Computed values

Formula, Space group, Case, Theory, Result
β-TaNO, P21/c, "(001) surface, 7.7 Å film", PBE, CBM depth below vacuum 4.99 eV
MgZn5O6, P3m1, -, HSE03, calculated largest spacing between adjacent energy levels near the Fermi level 2.494 eV; calculated occupied-unoccupied gap 2.494 eV